Simulation summary

crystal; space group; method; remark; hole eff. mass (directional harmonic avg.) [m₀]
BaSrZrTiO6; Pmmm; PBE; doubtful; 1.375
W2MoS5Se; Cm; rev-vdW-DF2; -; 0.656